{"compound": "surface reaction HCHO(ads) → HCO(ads) + H(ads) on C49-TiSi2(021) with Si termination (lattice parameters a < c < b)", "method": "r2SCAN+rVV10//rev-vdW-DF2", "remark": "not checked against measurements; the surface itself rearranges", "reaction energy at infinite separation of the adsorbed species [eV]": 0.44}
{"compound": "bare Ru(0001) slab", "system": "reaction RuO4 → RuO3* + O* at a full inhibitor layer of HCOOH (bound by HCOOH → CHO2* + ½ H2; 7.6 per nm²), less one molecule per cell,, 1.57 nm² cell", "method": "optB88-vdW//r2SCAN+rVV10", "remark": "not checked against measurements; the inhibitors move aside, over an unknown barrier", "ΔE, separated reactants → adsorbed products [eV]": -1.77}
{"compound": "reaction Ir(MeCp)(cod)* + O* → Ir(cyclo[CCH2CH2CHCHCH2CH2CH])(MeCp)* + OH* on Ir(211)", "system": "cod: 1,5-cyclooctadiene", "method": "RPBE//rev-vdW-DF2", "remark": "this method puts whole depositions too far uphill", "reaction energy at infinite separation of the adsorbed species [eV]": -1.16}
{"compound": "a-SiO2 with a surface OH coverage of 4.1 per nm²", "system": "reaction O-[C3H9Si]* + Si2Cl6 → O-Si(SiCl3)Cl2* + [C3H9Si]Cl at a full inhibitor layer of (dimethylamino)trimethylsilane (bound by SiMe3(NMe2) + H* → SiC3H9* + C2H7N; 2.8 per nm²), less one molecule per cell,, 1.45 nm² cell", "method": "HSE06-D3(BJ)//r2SCAN+rVV10", "remark": "not checked against measurements; one patch of a glass that a learned potential made; the slab has a lower form", "ΔE, separated reactants → adsorbed products [eV]": 0.13, "reaction energy between isolated reactants and isolated products [eV]": 0.09}
{"compound": "amorphous Si3N4, surface groups: 4.3 NH2/nm² + 4.3 NH/nm²", "system": "reaction N-H* + MoO2Br2 → N-MoO2Br* + HBr at a full inhibitor layer of acetylacetone (enol) (bound by Hacac + NH2* → C5H7O2* + NH3; 3.4 per nm²), 1.16 nm² cell", "method": "HSE06-D3(BJ)//r2SCAN+rVV10", "remark": "not checked against measurements; its edge-sharing tetrahedra may be unusually reactive; one patch of a glass that a learned potential made; other bonds change too; the separated products may be too high; the slab has a lower form", "reaction energy between isolated reactants and isolated products [eV]": 0.84}
{"compound": "loss of one H atom from adsorbed SiH3OCH3 to the surface, forming SiH2OCH3* and H*, on Si-terminated TaSi2(10-12)", "method": "RPBE//rev-vdW-DF2", "remark": "not checked against measurements; the surface itself rearranges", "reaction energy at infinite separation of the adsorbed species [eV]": -0.45}
{"compound": "otherwise clean GaN(10-10) surface", "system": "reaction Ga(CH3)2* + H* → GaCH3* + CH4(g) (elimination from an adsorbed fragment; the group's CH3 leaves with the other site's H) at two bonded surface atoms (Ga-H and N-Ga(CH3)2), 1.32 nm² cell", "method": "RPBE//r2SCAN+rVV10", "remark": "not checked against measurements", "reaction energy including product desorption [eV]": 0.18, "reaction energy to the adsorbed products, before desorption [eV]": 0.32, "product desorption energy [eV]": -0.14}
{"compound": "reaction AlCpCl2* → AlCpCl* + Cl* on Al-terminated RuAl(100)", "method": "r2SCAN+rVV10//rev-vdW-DF2", "remark": "this method puts whole depositions too far uphill", "reaction energy at infinite separation of the adsorbed species [eV]": 0.54}
{"compound": "Si0.5Ge0.5(100)-(2×1), with one F on each dimer atom", "system": "etch step (*Ge)(*GeF)(*Si)SiF → the surface without it + SiF2(g) (SiF2 leaving, with its neighbour's F), at a site where one Si atom starts bonded to F at 1.59, Si at 2.36, Ge at 2.39, Ge at 2.47 Å, 1.22 nm² cell", "method": "rev-vdW-DF2//r2SCAN+rVV10", "remark": "not checked against measurements; one random arrangement of the alloy", "ΔE to separated products, best site found [eV]": 2.36}
{"compound": "reaction Mo(Cp)* → Mo(cyclo[CCHCHCHCH])* + H* on Mo(110)", "method": "RPBE//rev-vdW-DF2", "remark": "this method puts whole depositions too far uphill", "reaction energy at infinite separation of the adsorbed species [eV]": -0.27}
{"compound": "the reaction Ta(NH3)Br5* → Ta(NH3)Br4* + Br* on N-terminated ε-TaN(10-11)", "method": "optB88-vdW//rev-vdW-DF2", "remark": "this method puts whole depositions too far uphill", "reaction energy at infinite separation of the adsorbed species [eV]": -3.44}
{"compound": "surface reaction CH3CC* → CH2CC* + H* on the Ni-terminated δ-Ni2Si(100) surface (axes b < a < c)", "method": "RPBE//rev-vdW-DF2", "remark": "not checked against measurements", "reaction energy at infinite separation of the adsorbed species [eV]": 0.76}
{"compound": "N(CH3)3(ads) → CH3N(CH2)CH3(ads) + H(ads) on the Pt(111) surface", "method": "RPBE//rev-vdW-DF2", "remark": "not checked against measurements", "reaction energy at infinite separation of the adsorbed species [eV]": 0.00}
{"compound": "reaction Mo((CH3)3CN)* → Mo* + (CH3)3CN* on Si-terminated tetragonal MoSi2(112)", "method": "optB88-vdW//rev-vdW-DF2", "remark": "this method puts whole depositions too far uphill", "reaction energy at infinite separation of the adsorbed species [eV]": 0.25}
{"compound": "reaction Al(CH3)3* + TaI5* → Al(CH3)3I* + TaI4* on the Al-terminated Al3Ta(110) surface", "method": "optB88-vdW//rev-vdW-DF2", "remark": "this method puts whole depositions too far uphill", "reaction energy at infinite separation of the adsorbed species [eV]": -0.95}
{"compound": "cyclo[CCHCHCHCH](ads) → CHCHCHCHC(ads) on W(110)", "method": "optB88-vdW//rev-vdW-DF2", "remark": "not checked against measurements", "reaction energy at infinite separation of the adsorbed species [eV]": -1.03}